Relaxed structures from a DFT study of interstitial Cl near the interface of amorphous Al2O3 on amorphous InGaZnO4

They can include metastable forms and reference structures, such as a clean host or a free molecule. Learned potentials proposed many of the starting structures, and made any amorphous part.

A periodic cell (Al52ClGa20In20O158Zn20, net moment 1 μB), relaxed in r2SCAN:
271
Lattice="11 0 0 0 11 0 0 0 25.6374" pbc="T T T"
O 7.579 9.483 0.225
O 0.29 9.92 0.243
Ga 8.305 3.763 0.317
In 2.576 3.954 0.488
Zn 6.959 0.259 0.683
Zn 3.561 0.545 0.688
O 5.716 7.184 0.663
Ga 5.696 5.299 1.081
O 8.968 5.336 1.111
In 3.585 7.513 1.077
O 1.397 7.722 1.141
In 9.419 9.095 1.052
O 5.846 3.234 1.171
In 10.95 6.15 1.185
O 3.841 5.388 1.311
O 3.087 2.213 1.638
O 9.09 2.668 1.606
Zn 10.993 2.898 1.641
O 3.348 9.81 1.585
O 0.414 0.976 1.744
Zn 1.472 9.645 1.849
O 0.927 4.476 2.189
O 5.82 0.291 2.343
O 8.793 10.617 2.446
O 9.638 7.556 2.542
Ga 5.791 2.123 2.568
O 6.391 5.55 2.87
Zn 8.445 5.822 2.973
Ga 10.366 0.312 3.086
O 4.297 7.693 3.084
Ga 2.837 2.037 3.432
Zn 8.847 2.89 3.503
O 0.394 9.737 3.497
In 4.271 9.88 3.478
O 1.036 6.724 3.712
O 7.158 2.097 3.809
O 4.59 2.692 3.885
Zn 4.978 4.704 3.98
Ga 1.323 4.88 3.978
Ga 10.723 7.995 3.983
O 2.901 0.366 4.13
In 7.373 10.922 4.112
O 9.349 4.55 4.275
Zn 2.863 7.125 4.26
In 6.031 7.323 4.288
O 1.631 3.01 4.373
O 6.025 9.388 4.448
O 10.098 1.479 4.483
O 3.191 5.195 4.558
O 7.926 6.89 4.995
Zn 1.602 10.215 5.03
O 2.954 8.853 5.094
Ga 5.71 2.425 5.492
O 6.164 4.233 5.537
O 8.764 10.058 5.452
Zn 0.099 2.963 5.66
O 10.637 8.127 5.784
O 6.589 0.896 5.917
O 0.831 4.906 5.899
In 8.26 4.987 5.978
O 5.044 6.825 6.111
In 2.773 4.036 6.365
In 9.747 0.546 6.47
O 4.133 2.317 6.572
In 8.648 8.24 6.592
Zn 0.271 6.531 6.744
O 0.8 10.754 6.715
In 3.87 8.31 6.901
O 9.709 2.625 7.041
Zn 2.709 0.938 7.104
O 1.471 2.517 7.172
O 4.114 10.418 7.285
Zn 5.619 5.393 7.373
O 9.385 6.295 7.39
O 1.754 7.695 7.546
In 6.331 10.834 7.64
O 6.968 8.817 7.717
O 7.409 4.425 7.814
Ga 0.788 9.277 7.862
O 3.967 4.503 8.003
O 8.424 0.399 8.135
In 8.085 2.547 8.531
Ga 4.416 2.717 8.519
O 6.077 1.863 8.618
O 10.098 9.036 8.61
In 0.236 3.038 8.803
Zn 8.501 5.525 9.038
O 4.156 8.336 9.021
O 3.312 1.192 9.131
Ga 3.841 10.24 9.187
O 5.869 6.112 9.259
O 1.93 9.787 9.296
Zn 2.276 7.59 9.521
O 10.9 1.144 9.633
In 6.266 8.159 9.592
O 9.43 3.808 9.672
O 5.666 10.387 9.781
O 1.714 3.83 10.011
In 9.344 10.857 9.965
Zn 1.603 0.489 10.134
O 8.215 7.166 10.109
Ga 9.995 7.833 10.125
O 0.561 6.894 10.202
O 4.59 3.4 10.332
Ga 4.684 5.265 10.363
Zn 6.112 1.255 10.533
O 8.069 1.472 10.59
O 3.196 6.401 10.765
Ga 2.947 2.907 11.142
O 9.79 9.313 11.29
In 1.294 5.274 11.582
O 2.21 1.332 11.716
In 9.278 2.753 11.716
O 3.305 9.364 11.809
O 5.436 5.947 12.02
Zn 7.398 6.426 11.957
Ga 4.18 7.526 11.966
O 5.807 8.528 11.962
O 5.213 1.244 12.213
Cl 9.815 6.07 12.222
O 0.038 3.581 12.307
O 8.002 4.477 12.338
Zn 4.895 10.369 12.345
O 2.965 4.173 12.438
O 10.138 1.023 12.78
Ga 0.961 1.252 13.055
Ga 9.763 8.853 13.087
O 8.131 7.88 13.245
Ga 2.266 9.112 13.341
O 0.558 8.21 13.406
Zn 4.366 4.882 13.454
O 3.268 7.374 13.53
Ga 5.955 2.001 13.683
O 7.822 2.175 13.781
O 1.036 5.436 13.806
Ga 6.551 8.54 13.786
O 5.919 3.821 13.945
O 1.506 10.727 13.945
Al 0.148 3.949 14.079
Al 7.77 4.036 14.099
O 6.138 10.286 14.077
O 1.034 2.465 14.387
Al 0.726 6.917 14.629
O 9.522 9.893 14.574
In 9.334 1.008 14.794
O 9.483 3.869 14.811
O 7.457 5.578 15.027
O 3.139 9.251 15.121
O 4.137 5.703 15.328
O 5.728 7.641 15.261
O 5.326 1.501 15.395
Al 3.659 7.529 15.355
O 10.223 7.176 15.516
Al 1.954 10.426 15.681
Al 6.153 10.966 15.705
O 3.071 3.412 15.849
O 1.992 6.829 15.826
Al 5.83 5.731 15.853
Al 8.666 6.465 16.024
Al 9.876 8.921 16.011
Al 1.426 2.501 16.13
Al 2.436 5.064 16.064
O 7.821 0.293 16.218
O 0.66 4.234 16.18
O 2.27 0.982 16.346
Al 4.591 2.784 16.443
O 8.247 8.215 16.388
O 0.476 9.637 16.403
O 10.522 1.857 16.459
Al 9.844 3.572 16.666
O 5.755 4.121 16.767
O 5.546 9.761 16.825
Al 6.563 8.242 16.953
O 8.077 2.797 17.213
O 8.931 5.135 17.186
O 3.988 7.659 17.314
O 6.66 6.408 17.377
Al 7.294 4.311 17.622
O 2.735 10.145 17.734
Al 7.914 1.143 17.772
O 2.543 5.203 17.851
Al 4.204 9.302 17.87
O 4.301 1.945 17.954
O 1.54 2.562 18.09
Al 0.987 9.569 18.124
Al 2.641 1.038 18.18
Al 2.744 6.868 18.33
O 10.306 3.496 18.513
Al 1.159 4.308 18.614
O 1.386 7.933 18.595
O 10.211 9.085 18.626
O 6.498 0.54 18.655
Al 10.888 1.786 18.685
O 6.783 8.514 18.731
O 9.328 0.806 18.77
O 0.876 0.203 18.858
O 0.117 5.739 18.886
Al 9.465 5.033 19.231
Al 7.22 6.79 19.153
O 7.477 4.725 19.332
Al 10.703 7.427 19.302
O 8.952 6.817 19.357
Al 5.13 1.511 19.489
O 4.572 9.341 19.65
Al 9.485 10.299 19.686
Al 6.396 9.974 19.809
O 3.35 0.879 19.911
O 3.476 6.739 19.949
O 1.878 4.249 20.338
O 5.966 6.387 20.351
O 0.447 1.915 20.479
O 6.001 2.799 20.467
O 7.998 10.19 20.541
Al 0.978 0.198 20.747
Al 6.165 4.621 20.787
Al 4.858 7.758 20.752
O 5.581 0.349 20.894
O 2.067 9.754 20.864
O 9.786 4.697 20.961
O 0.112 7.462 21.03
Al 3.764 10.457 20.968
Al 2.959 5.473 21.052
O 10.444 10.381 21.117
Al 1.313 3.011 21.481
O 6.216 8.769 21.479
O 4.389 4.572 21.63
Al 6.609 1.654 21.83
Al 0.075 5.772 21.835
Al 1.671 8.167 21.785
O 3.628 8.255 22.013
O 1.85 6.279 22.167
Al 7.598 9.614 22.161
O 8.274 2.338 22.262
O 7.197 4.856 22.304
Al 8.875 4.189 22.4
O 2.707 2.456 22.498
O 1.014 0.464 22.561
O 0.468 3.988 22.654
O 3.878 10.932 22.775
Al 4.154 3.374 22.915
Al 10.617 10.242 22.898
O 6.995 0.102 23.03
O 9.069 9.077 23.015
O 5.621 2.403 23.133
O 9.8 5.932 23.111
Al 2.485 0.862 23.32
O 0.773 8.852 23.289
O 5.034 6.436 23.606
Al 4.155 7.907 23.64
Al 6.589 5.76 23.712
Al 9.291 7.459 23.776
Al 5.357 10.827 23.76
Al 8.711 1.722 23.884
O 10.006 0.536 24.207
O 9.322 3.543 24.212
O 7.589 7.164 24.2
Al 0.104 3.952 24.341
O 5.367 9.121 24.264
O 4.066 3.485 24.682
O 2.837 8.042 24.77
O 2.161 0.548 24.981
Al 5.72 2.651 25.022
Al 1.055 8.393 25.024
O 6.705 4.608 25.098
O 5.204 0.818 25.238
O 7.509 1.957 25.19
O 0.995 5.166 25.228
O 10.274 7.666 25.244
Al 6.569 8.22 25.21
O 0.597 2.59 25.35
Al 0.454 0.754 25.511

A periodic cell (Al52ClGa20In20O158Zn20, charge +1), relaxed in r2SCAN:
271
Lattice="11 0 0 0 11 0 0 0 25.6374" pbc="T T T"
O 7.575 9.49 0.215
O 0.286 9.926 0.234
Ga 8.313 3.777 0.308
In 2.584 3.961 0.485
Zn 6.986 0.272 0.697
Zn 3.563 0.553 0.677
O 5.709 7.197 0.661
In 9.415 9.105 1.027
Ga 5.699 5.311 1.068
O 8.973 5.348 1.115
In 3.582 7.521 1.076
O 1.398 7.734 1.148
O 5.846 3.248 1.165
In 10.953 6.159 1.183
O 3.844 5.393 1.33
O 3.095 2.218 1.644
O 9.101 2.679 1.595
Zn 0.003 2.91 1.628
O 3.337 9.834 1.599
O 0.422 0.985 1.732
Zn 1.46 9.666 1.836
O 0.934 4.485 2.192
O 5.813 0.31 2.356
O 8.762 10.658 2.395
O 9.626 7.583 2.532
Ga 5.765 2.146 2.56
O 6.382 5.572 2.863
Ga 10.334 0.338 3.045
Zn 8.437 5.854 2.962
O 4.272 7.715 3.09
Ga 2.823 2.051 3.433
Zn 8.831 2.928 3.476
O 0.369 9.768 3.48
In 4.246 9.901 3.489
O 1.002 6.728 3.718
O 7.139 2.144 3.8
O 4.573 2.724 3.885
Zn 4.946 4.733 3.935
Ga 1.313 4.889 3.982
Ga 10.713 8.026 3.964
In 7.334 10.948 4.067
O 2.905 0.401 4.183
Zn 2.827 7.144 4.235
O 9.355 4.572 4.272
In 6.005 7.341 4.278
O 10.09 1.514 4.443
O 1.628 3.028 4.384
O 5.996 9.409 4.461
O 3.177 5.22 4.574
O 7.911 6.903 4.954
Zn 1.561 10.253 5.011
O 2.887 8.862 5.095
O 8.761 10.075 5.358
Ga 5.708 2.473 5.469
O 6.139 4.286 5.523
Zn 0.098 2.985 5.646
O 10.635 8.164 5.773
O 6.582 0.942 5.895
O 0.831 4.923 5.921
In 8.247 5.006 5.955
O 5.027 6.855 6.115
In 9.706 0.58 6.38
In 2.781 4.073 6.386
In 8.624 8.268 6.501
O 4.152 2.37 6.598
Zn 0.234 6.549 6.719
O 0.762 10.794 6.705
In 3.81 8.316 6.881
O 9.722 2.64 7.03
Zn 2.73 0.964 7.057
O 1.488 2.534 7.174
Zn 5.613 5.386 7.322
O 4.08 10.428 7.271
O 9.347 6.34 7.365
O 1.691 7.695 7.593
O 6.954 8.876 7.602
In 6.28 10.882 7.599
O 7.402 4.434 7.794
Ga 0.775 9.311 7.824
O 8.406 0.432 8.05
O 3.971 4.534 8.064
In 8.068 2.563 8.518
Ga 4.392 2.715 8.563
O 10.088 9.083 8.591
O 6.058 1.868 8.664
In 0.23 3.091 8.756
Zn 8.488 5.561 9.012
O 4.093 8.343 8.991
O 3.281 1.179 9.115
O 5.885 6.14 9.217
Ga 3.801 10.247 9.182
O 1.872 9.815 9.31
In 6.215 8.192 9.41
O 9.419 3.827 9.634
Zn 2.182 7.604 9.558
O 5.659 10.349 9.737
O 10.817 1.284 9.83
In 9.326 10.82 9.83
O 1.672 3.873 10.024
O 8.215 7.274 10.048
Zn 1.569 0.548 10.118
Ga 9.973 7.927 10.116
Ga 4.62 5.285 10.244
O 0.429 6.882 10.35
O 4.522 3.417 10.369
Zn 6.121 1.198 10.558
O 8.071 1.384 10.559
O 3.153 6.414 10.734
Ga 2.883 2.976 11.198
O 9.847 9.402 11.274
In 9.545 2.465 11.55
In 1.235 5.31 11.611
O 2.201 1.361 11.714
Zn 7.181 6.861 11.807
O 3.377 9.326 11.816
O 5.409 5.91 11.936
Ga 4.192 7.488 11.965
O 5.88 8.451 12.067
O 5.218 1.173 12.226
Cl 8.967 5.492 12.219
O 0.006 3.624 12.305
O 8.18 4.03 12.378
Zn 4.953 10.299 12.442
O 2.874 4.219 12.526
O 10.215 0.913 12.871
Ga 1.043 1.194 13.122
Ga 9.862 9.099 13.114
O 8.306 8.004 13.195
Zn 4.407 4.848 13.416
O 0.561 8.277 13.415
Ga 2.32 9.075 13.354
O 3.259 7.319 13.511
Ga 5.916 1.926 13.719
O 0.645 5.576 13.654
O 7.755 2.033 13.938
O 5.914 3.758 13.946
Ga 6.72 8.544 13.903
O 1.639 10.708 13.976
Al 0.125 3.951 14.103
O 6.202 10.267 14.128
Al 7.757 3.86 14.188
O 1.052 2.472 14.378
Al 0.675 6.97 14.642
O 9.566 9.942 14.699
In 9.356 1.032 14.893
O 9.476 3.725 14.856
O 7.507 5.507 15.005
O 3.211 9.2 15.121
O 4.179 5.675 15.325
Al 3.684 7.476 15.338
O 5.786 7.596 15.259
O 5.295 1.444 15.434
O 10.238 7.197 15.617
O 2.008 6.762 15.743
Al 2.055 10.394 15.725
Al 5.875 5.686 15.832
Al 6.19 10.953 15.761
O 3.101 3.401 15.858
Al 8.669 6.455 16.043
Al 1.458 2.501 16.125
O 0.688 4.246 16.079
Al 2.476 5.044 16.094
Al 9.896 8.932 16.133
O 7.843 0.267 16.299
O 2.304 0.983 16.35
O 8.222 8.214 16.356
O 0.557 9.605 16.394
O 10.586 1.852 16.529
Al 4.611 2.761 16.46
Al 9.867 3.558 16.696
O 5.794 4.085 16.759
O 5.563 9.722 16.838
Al 6.564 8.205 16.969
O 8.959 5.117 17.191
O 8.107 2.782 17.253
O 3.993 7.623 17.316
O 6.702 6.366 17.369
Al 7.316 4.3 17.639
O 2.775 10.135 17.707
Al 7.917 1.137 17.828
O 2.545 5.197 17.867
Al 4.226 9.267 17.88
O 4.318 1.953 17.983
O 1.575 2.576 18.087
Al 1.032 9.563 18.112
Al 2.668 1.044 18.185
Al 2.764 6.853 18.366
O 10.347 3.501 18.521
O 10.206 9.078 18.538
O 1.408 7.931 18.602
O 6.493 0.52 18.677
Al 10.913 1.774 18.652
Al 1.189 4.293 18.671
O 6.785 8.478 18.741
O 0.908 0.195 18.839
O 9.351 0.8 18.789
O 0.147 5.733 18.902
Al 9.49 5.029 19.235
Al 7.239 6.762 19.168
O 7.499 4.722 19.346
O 8.974 6.815 19.34
Al 10.723 7.42 19.289
Al 5.135 1.497 19.514
O 4.582 9.319 19.658
Al 9.499 10.276 19.667
Al 6.404 9.95 19.82
O 3.361 0.858 19.919
O 3.491 6.723 19.975
O 1.902 4.239 20.369
O 5.978 6.37 20.36
O 0.472 1.908 20.459
O 6.015 2.788 20.478
O 8.017 10.163 20.532
Al 0.998 0.193 20.73
Al 6.175 4.608 20.803
Al 4.877 7.744 20.769
O 5.592 0.332 20.912
O 2.078 9.744 20.856
O 9.797 4.699 20.964
O 0.121 7.466 21.019
Al 3.776 10.434 20.982
Al 2.974 5.466 21.088
O 10.473 10.35 21.088
Al 1.316 2.991 21.495
O 6.233 8.758 21.484
O 4.405 4.563 21.65
Al 6.623 1.645 21.84
Al 0.081 5.776 21.835
Al 1.677 8.169 21.784
O 3.638 8.265 22.015
O 1.852 6.286 22.178
Al 7.612 9.611 22.162
O 8.285 2.339 22.265
O 7.208 4.853 22.312
Al 8.886 4.188 22.404
O 1.017 0.466 22.545
O 2.713 2.448 22.508
O 0.471 3.984 22.654
O 3.884 10.926 22.783
Al 4.163 3.359 22.924
Al 10.627 10.239 22.88
O 7.013 0.1 23.034
O 9.086 9.079 23.01
O 5.628 2.386 23.142
O 9.809 5.934 23.112
Al 2.487 0.851 23.317
O 0.784 8.857 23.284
O 5.041 6.449 23.6
Al 4.159 7.919 23.644
Al 6.595 5.768 23.708
Al 9.298 7.46 23.773
Al 5.369 10.836 23.764
Al 8.718 1.724 23.887
O 10.017 0.541 24.197
O 9.33 3.548 24.216
O 7.595 7.172 24.198
Al 0.112 3.96 24.342
O 5.368 9.13 24.263
O 4.077 3.487 24.688
O 2.84 8.049 24.774
O 2.161 0.544 24.977
Al 5.728 2.647 25.026
Al 1.057 8.399 25.02
O 6.714 4.624 25.1
O 7.516 1.964 25.193
O 1.003 5.174 25.231
O 10.282 7.667 25.239
Al 6.568 8.226 25.204
O 5.215 0.819 25.25
O 0.611 2.598 25.345
Al 0.455 0.761 25.498

A periodic cell (Al52ClGa20In20O158Zn20, charge -1), relaxed in r2SCAN:
271
Lattice="11 0 0 0 11 0 0 0 25.6374" pbc="T T T"
O 7.573 9.468 0.231
O 0.294 9.909 0.23
Ga 8.302 3.743 0.303
In 2.568 3.953 0.471
Zn 6.936 0.244 0.664
Zn 3.554 0.548 0.687
O 5.727 7.173 0.671
Ga 5.696 5.287 1.077
O 8.965 5.319 1.098
In 3.593 7.507 1.067
O 1.4 7.708 1.129
In 9.419 9.089 1.051
O 5.833 3.22 1.166
In 10.944 6.14 1.169
O 3.84 5.382 1.298
O 3.083 2.22 1.63
O 9.086 2.658 1.601
Zn 10.992 2.895 1.628
O 3.356 9.801 1.571
O 0.407 0.971 1.73
Zn 1.48 9.633 1.832
O 0.921 4.479 2.182
O 5.825 0.285 2.337
O 9.657 7.538 2.537
O 8.812 10.592 2.468
Ga 5.808 2.115 2.568
O 6.406 5.536 2.864
Zn 8.458 5.805 2.965
Ga 10.385 0.301 3.089
O 4.324 7.688 3.071
Ga 2.856 2.044 3.425
Zn 8.863 2.876 3.503
O 0.418 9.727 3.489
In 4.296 9.881 3.458
O 1.078 6.732 3.708
O 7.174 2.079 3.808
O 4.612 2.687 3.888
Zn 5.008 4.697 3.994
Ga 1.348 4.889 3.969
Ga 10.746 7.982 3.975
O 2.918 0.369 4.105
In 7.401 10.919 4.135
O 1.643 3.02 4.349
O 9.365 4.54 4.268
Zn 2.901 7.131 4.272
In 6.061 7.323 4.274
O 6.047 9.388 4.442
O 10.112 1.467 4.485
O 3.219 5.196 4.554
O 7.952 6.896 4.99
Zn 1.633 10.209 5.018
O 3.012 8.873 5.071
Ga 5.734 2.421 5.506
O 6.2 4.225 5.535
O 8.782 10.065 5.487
Zn 0.114 2.965 5.633
O 10.659 8.122 5.77
O 6.623 0.9 5.942
O 0.856 4.916 5.894
In 8.285 4.997 5.974
O 5.083 6.829 6.104
In 2.796 4.042 6.363
In 9.784 0.541 6.503
O 4.16 2.327 6.577
In 8.686 8.244 6.618
O 0.839 10.759 6.697
Zn 0.319 6.548 6.762
In 3.943 8.348 6.884
O 9.73 2.63 7.03
Zn 2.744 0.942 7.101
O 1.496 2.505 7.123
O 4.163 10.446 7.281
Zn 5.65 5.417 7.397
O 9.418 6.294 7.374
O 1.827 7.747 7.475
In 6.39 10.843 7.68
O 7.439 4.444 7.817
O 7.016 8.815 7.77
Ga 0.827 9.297 7.86
O 3.996 4.516 7.989
O 8.463 0.418 8.173
In 8.107 2.566 8.54
Ga 4.435 2.739 8.535
O 6.099 1.897 8.638
O 10.125 9.053 8.572
In 0.256 3.002 8.752
Zn 8.553 5.536 9.032
O 4.228 8.369 9.006
O 3.337 1.203 9.134
Ga 3.895 10.264 9.186
O 5.903 6.124 9.279
O 1.98 9.789 9.295
O 10.974 1.092 9.542
Zn 2.346 7.629 9.452
O 9.489 3.825 9.647
In 6.321 8.16 9.665
O 5.71 10.432 9.793
O 1.751 3.811 9.918
O 0.58 6.855 9.929
In 9.384 10.912 10.039
Ga 10.049 7.85 10.088
Zn 1.657 0.48 10.17
O 8.297 7.127 10.154
O 4.59 3.431 10.351
Ga 4.732 5.295 10.411
Zn 6.148 1.3 10.569
O 8.106 1.527 10.599
O 3.217 6.456 10.736
Ga 2.939 2.955 11.146
O 9.884 9.318 11.285
In 1.295 5.333 11.352
O 2.189 1.399 11.735
In 9.264 2.908 11.714
O 3.318 9.411 11.83
O 5.817 8.562 11.921
O 5.435 5.98 12.049
Zn 7.539 6.272 12.005
Ga 4.191 7.558 11.98
O 5.216 1.28 12.23
O 0.071 3.769 12.252
O 7.966 4.421 12.338
Cl 10.171 6.363 12.35
O 2.891 4.292 12.38
Zn 4.929 10.395 12.365
O 10.139 1.159 12.744
Ga 0.961 1.296 13.099
Ga 9.82 8.744 13.076
O 8.129 7.819 13.202
Ga 2.313 9.163 13.385
Zn 4.311 4.923 13.453
O 3.292 7.413 13.551
O 0.655 8.28 13.582
Ga 5.907 2.049 13.727
Ga 6.568 8.505 13.761
O 7.764 2.181 13.875
O 5.83 3.851 14.03
Al 0.119 4.011 14.006
O 1.516 10.786 13.966
Al 7.739 4.048 14.059
O 6.149 10.255 14.063
O 1.21 5.343 14.316
O 0.984 2.547 14.405
O 9.492 9.869 14.506
In 9.293 0.994 14.764
O 9.5 3.93 14.798
Al 0.764 6.967 14.778
O 7.432 5.57 15.027
O 3.168 9.31 15.142
O 5.708 7.639 15.237
O 4.09 5.72 15.319
O 5.27 1.475 15.41
Al 3.694 7.57 15.378
O 10.199 7.182 15.565
Al 1.926 10.434 15.706
Al 6.139 10.955 15.687
Al 5.79 5.675 15.83
O 2.999 3.41 15.852
Al 2.342 5.088 15.955
Al 8.63 6.45 16.046
O 2.03 6.978 15.986
Al 9.816 8.939 15.987
O 7.809 0.249 16.218
Al 1.352 2.498 16.169
O 2.221 0.99 16.366
O 10.455 1.829 16.4
Al 4.519 2.78 16.445
O 8.193 8.215 16.364
O 0.421 9.657 16.405
O 0.598 4.181 16.521
Al 9.796 3.536 16.683
O 5.696 4.104 16.794
O 5.529 9.774 16.823
Al 6.5 8.22 16.941
O 8.019 2.769 17.194
O 8.883 5.105 17.199
O 4.058 7.685 17.323
O 6.635 6.388 17.36
Al 7.248 4.283 17.621
O 2.689 10.136 17.736
Al 7.896 1.117 17.762
O 2.553 5.201 17.79
Al 4.185 9.332 17.868
O 4.255 1.927 17.961
Al 0.933 9.551 18.126
Al 2.598 1.025 18.199
O 1.48 2.494 18.157
Al 2.715 6.876 18.218
Al 1.107 4.311 18.437
O 10.19 3.428 18.565
O 1.354 7.923 18.599
O 10.167 9.056 18.63
O 6.476 0.529 18.661
O 6.75 8.498 18.725
O 9.298 0.78 18.782
Al 10.851 1.777 18.788
O 0.825 0.162 18.909
O 0.067 5.713 18.864
Al 7.186 6.772 19.136
Al 9.428 4.997 19.228
O 7.428 4.701 19.332
Al 10.67 7.395 19.288
O 8.913 6.789 19.359
Al 5.101 1.498 19.484
O 4.551 9.351 19.648
Al 9.467 10.274 19.692
Al 6.378 9.962 19.801
O 3.323 0.86 19.925
O 3.448 6.75 19.882
O 1.843 4.24 20.268
O 5.939 6.378 20.346
O 5.967 2.785 20.467
O 7.976 10.168 20.543
O 0.409 1.874 20.552
Al 4.822 7.746 20.709
Al 0.953 0.158 20.78
Al 6.133 4.612 20.771
O 5.562 0.34 20.9
O 2.054 9.726 20.882
O 9.751 4.685 20.968
Al 2.927 5.462 20.957
O 0.074 7.44 21.021
Al 3.745 10.44 20.972
O 10.414 10.348 21.138
Al 1.317 3.029 21.437
O 6.184 8.755 21.477
O 4.353 4.571 21.6
Al 6.58 1.643 21.82
Al 0.058 5.748 21.813
Al 1.651 8.129 21.763
O 3.616 8.22 22.001
O 1.84 6.257 22.115
Al 7.572 9.591 22.157
O 8.247 2.319 22.253
O 7.168 4.839 22.298
Al 8.841 4.163 22.389
O 2.69 2.438 22.478
O 1.001 0.397 22.598
O 0.479 3.986 22.634
O 3.862 10.911 22.781
Al 4.13 3.375 22.891
Al 10.594 10.2 22.911
O 6.983 0.088 23.034
O 9.039 9.056 23.026
O 5.6 2.4 23.125
O 9.806 5.908 23.125
Al 2.471 0.853 23.317
O 0.742 8.794 23.284
O 5.02 6.411 23.638
Al 4.15 7.886 23.623
Al 6.577 5.742 23.708
Al 9.289 7.436 23.773
Al 5.344 10.807 23.754
Al 8.688 1.696 23.871
O 9.98 0.514 24.214
O 9.308 3.521 24.192
O 7.585 7.139 24.199
Al 0.091 3.953 24.314
O 5.364 9.1 24.259
O 4.048 3.478 24.666
O 2.837 8.037 24.761
O 2.158 0.562 24.986
Al 5.704 2.646 25.009
Al 1.052 8.372 25.015
O 6.698 4.588 25.093
O 5.193 0.806 25.229
O 7.495 1.946 25.184
O 0.988 5.159 25.213
Al 6.568 8.202 25.204
O 0.575 2.589 25.334
O 10.26 7.655 25.252
Al 0.443 0.75 25.496
